Formula; Case; Functional; Remark; Result
bare Mo(110); "reaction MoO2Cl2 → MoO2Cl2* (between the inhibitors) at a full inhibitor layer of trimethoxy(propyl)silane (bound by Si(nPr)(OMe)3 → SiC5H13O2* + CH2O* + ½ H2; 2.0 per nm²), 1.54 nm² cell"; r2SCAN+rVV10; "not checked against measurements; the top may be a constrained point on the way into the layer"; saddle-point energy relative to the isolated reactants -1.06 eV
bare tungsten(110); "reaction [C5H7O2]* + HfI4 → I* + [C5H7O2]HfI3* at a full inhibitor layer of acetylacetone (enol) (bound by Hacac → C5H7O2* + ½ H2; 2.7 per nm²), 1.48 nm² cell"; rev-vdW-DF2//r2SCAN+rVV10; not checked against measurements; "saddle-point energy relative to the isolated reactants 1.08 eV; barrier height measured from the adsorbed state 1.55 eV; energy change of reaction from isolated reactants to adsorbed products -0.15 eV"
NH2/NH-terminated amorphous Si3N4 (4.3 NH2/nm², 4.3 NH/nm²); "reaction N-H* + MoO2Cl2 → N-MoO2Cl* + HCl at a full inhibitor layer of HCOOH (bound by HCOOH + NH2* → CHO2* + NH3; 4.3 per nm²), less one molecule per cell,, 1.16 nm² cell"; optB88-vdW//r2SCAN+rVV10; "not checked against measurements; its edge-sharing tetrahedra may be unusually reactive; one patch of a glass that a learned potential made; the slab has a lower form"; "saddle-point energy relative to the isolated reactants 0.07 eV; barrier height measured from the adsorbed state 1.16 eV; energy change of reaction from isolated reactants to adsorbed products -0.71 eV; ΔE_r for non-interacting reactants going to non-interacting products -0.24 eV"
amorphous Si42C10O64 cell representing H-free SiOC with 9 at.% C; reaction Si-O + HCl → Si-Cl + H-O of one molecule with one Si-O bond, mean over 3 typical bonds; r2SCAN+rVV10; "barely checked against measurements; the glass is a bond-switching model; probably about 0.2 eV too low, to judge by coupled cluster on molecules; at some sites the attacked bond doesn't fully break"; "saddle-point energy (isolated molecule + pristine glass taken as zero) 1.66 eV; barrier height from the molecule's lowest-energy configuration adjacent to the bond 1.68 eV"
hydrogenated amorphous silicon carbide (SiC:H) with 42% H (modelled as Si40C44H60); reaction Si-C + NH3 → Si-NH2 + H-C of one molecule with one Si-C bond, at one 1.9 Å bond picked as typical, with the attacked Si bonded to 4 C, and the leaving C to 2 H and 2 Si at angles of 106°, 108° and 109° to the bond; rev-vdW-DF2 on r2SCAN+rVV10 geometries; "barely checked against measurements; the glass is a bond-switching model; probably about 0.2 eV too low, to judge by coupled cluster on molecules"; "saddle-point energy (isolated molecule + pristine glass taken as zero) 3.58 eV; barrier height from the molecule's lowest-energy configuration adjacent to the bond 3.50 eV"
OH-terminated amorphous SiO2 (4.1 OH nm⁻²); "reaction O-H* + Ru(dmbd)(CO)3 → O-Ru(CO)3(dmbd·H)* (Ru(dmbd)(CO)3 = tricarbonyl(2,3-dimethylbutadiene)ruthenium) at a full inhibitor layer of acetic acid (bound by AcOH + OH* → C2H3O2* + H2O; 3.4 per nm²), 1.45 nm² cell"; optB88-vdW//r2SCAN+rVV10; "not checked against measurements; one patch of a glass that a learned potential made; the slab has a lower form"; "saddle-point energy relative to the isolated reactants 1.80 eV; barrier height measured from the adsorbed state 2.77 eV; energy change of reaction from isolated reactants to adsorbed products 0.00 eV"
Cu2O(100) with a bridging OH density of 5.6 nm⁻², as a model of the native oxide on Cu; "reaction O-H* + MoCl5 → O-MoCl4* + HCl at a full inhibitor layer of aniline (bound by aniline + OH* → C6H6N* + H2O; 4.2 per nm²), less one molecule per cell,, 1.43 nm² cell"; r2SCAN+rVV10; "not checked against measurements; an unconfirmed saddle"; "saddle-point energy relative to the isolated reactants -0.86 eV; ΔE_TS, inhibited minus uninhibited surface, each at its best site 1.38 eV"
OH-terminated amorphous HfO2 (6.7 OH nm⁻²); "reaction [C4H9S]* + Hf(MeCp)2Me2 → Me* + [C4H9S]Hf(MeCp)2Me (Hf(MeCp)2Me2 = dimethylbis(methylcyclopentadienyl)hafnium) at a full inhibitor layer of butanethiol (bound by BuSH + OH* → C4H9S* + H2O; 3.3 per nm²), less one molecule per cell,, 1.19 nm² cell"; HSE06-D3(BJ)//r2SCAN+rVV10; "not checked against measurements; one patch of a glass that a learned potential made"; "saddle-point energy relative to the isolated reactants 0.31 eV; barrier height measured from the adsorbed state 1.30 eV; energy change of reaction from isolated reactants to adsorbed products 0.23 eV; ΔE_r for non-interacting reactants going to non-interacting products 1.73 eV"
wurtzite-type CoO(0001) surface with a bridging OH coverage of 5.7 nm⁻² (model of the native oxide of Co); reaction O-H* + HfCp(OMe)3 → O-Hf(OMe)3* + CpH (HfCp(OMe)3 = (cyclopentadienyl)trimethoxohafnium), 1.40 nm² cell; HSE06-D3(BJ)//r2SCAN+rVV10; "r2SCAN+rVV10 missed its lab check on barriers; other bonds change too"; saddle-point energy relative to the isolated reactants -1.40 eV
bare platinum(111); reaction Mo(CO)6 → Mo(CO)5* + CO*, 1.07 nm² cell; rev-vdW-DF2//r2SCAN+rVV10; "r2SCAN+rVV10 missed its lab check on barriers; its electronic state is in doubt"; saddle-point energy relative to the isolated reactants -2.16 eV
4H-SiC(0001), with one OH on each top Si atom; reaction O-H* + MoF6 → O-MoF5* + HF, 0.98 nm² cell; rev-vdW-DF2//r2SCAN+rVV10; "r2SCAN+rVV10 missed its lab check on barriers; a higher saddle may lie on the way; on the hexagonally stacked one of this polytype's two terraces"; saddle-point energy relative to the isolated reactants 0.14 eV
amorphous Al2O3 with 7.2 OH per nm²; reaction O-H* + Si(nPr)Cl3 → O-Si(nPr)Cl2* + HCl (Si(nPr)Cl3 = trichloro(propyl)silane), 1.11 nm² cell; HSE06-D3(BJ)//r2SCAN+rVV10; "r2SCAN+rVV10 missed its lab check on barriers; one patch of a glass that a learned potential made; other bonds change too; the slab has a lower form"; saddle-point energy relative to the isolated reactants -0.90 eV
a-SiO2 with OH:Si = 1:6 (Si36O75H6 cell); reaction Si-OH + HCl → Si-Cl + H2O of one molecule with one Si-OH bond, at one 1.62 Å bond picked for a low transition state, with the attacked Si bonded to 4 O, and the leaving O to 1 H and 1 Si at an angle of 118° to the bond; r2SCAN on r2SCAN+rVV10 geometries; "barely checked against measurements; the glass is a bond-switching model; probably about 0.2 eV too low, to judge by coupled cluster on molecules; a higher saddle may lie on the way"; "saddle-point energy (isolated molecule + pristine glass taken as zero) 0.89 eV; barrier height from the molecule's lowest-energy configuration adjacent to the bond 1.18 eV"
hydroxylated wurtzite ZnO(0001), with 5.6 bridging OH per nm²; reaction O-H* + SiMe3(NMe2) → O-SiMe3* + HNMe2 (first ligand exchange), 1.08 nm² cell; HSE06-D3(BJ)//r2SCAN+rVV10; "r2SCAN+rVV10 missed its lab check on barriers; a higher saddle may lie on the way; the polar slab has an unscreened field"; "energy of the transition state above the separated reactants -0.02 eV; backward barrier from the adsorbed products 1.57 eV"
porous organosilicate glass (SiCOH) with two methyl groups to three Si (modelled as Si27C18O45H54); reaction Si-O + HBr → Si-Br + H-O of one molecule with one Si-O bond, at one 1.62 Å bond picked as typical, with the attacked Si bonded to 4 O, and the leaving O to 2 Si at an angle of 141° to the bond; r2SCAN on r2SCAN+rVV10 geometries; "barely checked against measurements; the glass is a bond-switching model; probably about 0.2 eV too low, to judge by coupled cluster on molecules"; "saddle-point energy (isolated molecule + pristine glass taken as zero) 1.42 eV; barrier height from the molecule's lowest-energy configuration adjacent to the bond 1.59 eV"
hydrogenated amorphous silicon, with 10% H (modelled as H12Si108); reaction Si-H + H2 → Si-H + H2 of one molecule with one Si-H bond, at one 1.5 Å bond picked as typical, with the attacked Si bonded to H at 1.50, Si at 2.38, Si at 2.39 and Si at 2.41 Å, and the leaving H to 1 Si; r2SCAN on r2SCAN+rVV10 geometries; "barely checked against measurements; a learned potential made the glass; other bonds change too; some cells of the glass have a lower form; probably about 0.2 eV too low, to judge by coupled cluster on molecules"; saddle-point energy (isolated molecule + pristine glass taken as zero) 2.57 eV